{"compound": "plutonium monoselenide", "space_group": "Pm-3m", "method": "SevenNet-0 (machine-learned potential)", "formation enthalpy [eV/atom]": -1.6}
{"compound": "intermetallic TaW2", "space_group": "Fd-3m", "method": "DFT (PBEsol)", "calculated band gap E_g [eV]": 0.0}
{"compound": "Y4ZnPdAu2Al8", "space_group": "Cm", "system": "+3% uniaxial strain along [001]", "method": "DFT (PBEsol)", "volume [Å³ per atom]": 19}
{"compound": "lead cadmium tin telluride (PbCdSnTe3)", "space_group": "P3m1", "system": "+2.4% biaxial strain in the (0001) plane", "method": "DFT (PBEsol)", "density of states within about 0.2 eV of the Fermi energy [states/eV per atom]": 0.056, "strain energy [meV per atom]": 6.358, "average in-plane stress (tensile positive) [GPa]": 1.380}
{"compound": "intermetallic Mo2Co3Al", "space_group": "Cmmm", "method": "EAM (force field)", "remark": "doubtful: it relaxed to a cell whose proportions differ from the given one's by over 8%", "volume [Å³ per atom]": 14}
{"compound": "calcium aluminum telluride (Ca2Al2Te5)", "space_group": "P-3m1", "method": "rev-vdW-DF2", "calculated direct gap E_g,dir [eV]": 0.303}
{"compound": "rubidium nickel bromide (Rb2NiBr5)", "space_group": "I4mm", "method": "HSE06 hybrid DFT", "remark": "doubtful: it includes the strain energy of another functional's geometry", "formation enthalpy [eV/atom]": -1.3}
{"compound": "cesium potassium sodium telluride (CsKNa2Te2)", "space_group": "I-4m2", "method": "HSE06 hybrid DFT", "remark": "doubtful: it includes the strain energy of another functional's geometry", "energy relative to the P4mm ordering [meV per atom]": -3.360}
{"compound": "V2Ta4C3N3", "space_group": "P3m1", "method": "PET-OMat-S (machine-learned potential)", "lowest ω_opt(Γ) (< 0 if imaginary) [cm-1]": 58.58}
{"compound": "intermetallic MoRu6", "space_group": "C2/m", "system": "-2.4% biaxial strain in the (001) plane", "method": "DFT (PBEsol)", "volume [Å³ per atom]": 13}
{"compound": "Ba2SrCaP2O", "space_group": "Cmme", "method": "TPSS", "remark": "doubtful: it includes the strain energy of another functional's geometry", "energy relative to the Immm ordering [meV per atom]": -7.697}
{"compound": "Sn2MnTe4", "space_group": "C2/m", "system": "spins parallel", "method": "HSE06 hybrid DFT", "largest on-site spin moment [μ_B]": 4.204}
{"compound": "intermetallic Ag2AuSn", "space_group": "P3m1", "method": "DFT-LDA", "formation enthalpy [eV/atom]": 0.1}
{"compound": "intermetallic Ta3PdIr2", "space_group": "P4/mmm", "method": "r2SCAN meta-GGA", "volumetric mass density [g/cm³]": 17.95, "average nearest-neighbor distance ⟨d_NN⟩ [Å]": 2.788, "unit-cell parameter a [Å]": 2.844, "c [Å]": 11.82, "⟨d⟩ from the Ir site to its 12 NNs [Å]": 2.807}
{"compound": "α-cristobalite silicon dioxide", "space_group": "P41212", "system": "+4.5% shear strain between [001] and [110]", "method": "rSCAN", "electron band mass [m_0]": 0.54, "measured": "SiO2 (amorphous): electron mass = 0.5 m_e (film, tunnelling effective mass, thermally grown thin oxide, Fowler-Nordheim tunnelling)"}
{"compound": "Y4Si5Ge", "space_group": "C2/m", "system": "+0.5% uniaxial strain along [001]", "method": "MACE-MPA-0 (machine-learned potential)", "volume [Å³ per atom]": 20}